Computed values

Formula	Symmetry	Case	Functional	CBM depth below vacuum [eV]	observed
monoclinic Al₄GeO₈ (001) surface	C2/m, #12	film thickness 15.1 Å	PBEsol	4.6	-
delta-GaSe	P63mc	sheet, 1 layer	r2SCAN+D3(BJ)	3.5	GaSe (phase not stated): electron affinity 3.35 eV